Computed values

[r²SCAN+rVV10 shifted to the HSE06 gap] GeSb4Te6S [P-3m1]: n∞ = 5.97, high-frequency dielectric constant ε∞ = 35.6, real part of the complex refractive index at 589 nm = 5.71, Δn(λ → ∞) = 0.631, Δn(589 nm) = 1.760, direct absorption edge (α = 1 μm⁻¹) = 0.61 eV
[r²SCAN shifted to the HSE06 gap + spin-orbit coupling] BiAsO4 [No. 141]: ordinary index no at 589 nm (E ⊥ c) = 2.15, c-axis refractive index at 589 nm = 2.23; vs measured: BiAsO4 (tetrarooseveltite, scheelite type, I41/a): refractive index = 2.2 (at 589 nm, mean index); BiAsO4 (β, I41/a): refractive index = 2.2 (at 589 nm, only one index listed)
[hybrid DFT (HSE06)] LiCrVO4 [Imma]: calculated band-gap energy = 2.48 eV
[DFT (r2SCAN)] Sr3LaNb3O12 [No. 146]: electron eff. mass (ab plane) = 1.8 m_e, c-axis electron effective mass = 9.3 m_e